Calculated properties

| Compound | System | Theory | Remark | Ground-state spin multiplicity |
|---|---|---|---|---|
| gaseous In(CF3)2⁺ | cation of: bis(trifluoromethyl)indium | ωB97M-V//ωB97X-D3(BJ) | - | 1 |
| gaseous ScCl | - | ωB97M-V//PBE0-D3(BJ) | spin-contaminated; a ground state's spin is unsure | 1 |
| gaseous IrMe(CO) | name: carbonyl(methyl)iridium | ωB97M-V//ωB97X-D3(BJ) | - | 1 |
| gaseous V(NH2)4⁻ | anion of: tetraamidovanadium | ωB97M-V//ωB97X-D3(BJ) | - | 3 |
| gaseous Rh(O)H2⁻ | anion of: dihydridooxorhodium | ωB97M-V//ωB97X-D3(BJ) | - | 1 |
| gaseous PbEt | - | ωB97M-V//PBE0-D3(BJ) | - | 2 |
| gaseous Ir(O2CH)2 | name: bis(formato)iridium | ωB97M-V//ωB97X-D3(BJ) | - | 2 |
| gaseous NiF | - | ωB97M-V//PBE0-D3(BJ) | the program warned about an electronic state | 2 |
| gaseous WO2(OH)⁻ | anion of: hydroxodioxotungsten | ωB97M-V//ωB97X-D3(BJ) | - | 1 |
| gaseous AuMe3(C2Me2) | C2Me2: 2-butyne | ωB97M-V//PBE0-D3(BJ) | - | 1 |
| gaseous TiClBr2⁺ | cation of: dibromochlorotitanium | ωB97M-V//ωB97X-D3(BJ) | - | 1 |
| gaseous WCl3Br | name: bromotrichlorotungsten | ωB97M-V//ωB97X-D3(BJ) | - | 3 |
| gaseous CoCp(N2) | name: (cyclopentadienyl)(dinitrogen)cobalt | ωB97M-V//ωB97X-D3(BJ) | - | 3 |
| gaseous IrBr⁺ | cation of: iridium monobromide | ωB97M-V//ωB97X-D3(BJ) | - | 4 |
| gaseous ReF4 | name: rhenium tetrafluoride | ωB97M-V//ωB97X-D3(BJ) | - | 4 |
| gaseous Ru(cyclo[CH2CHCHCHCHCH])(C6H6) | - | ωB97M-V//ωB97X-D3(BJ) | - | 2 |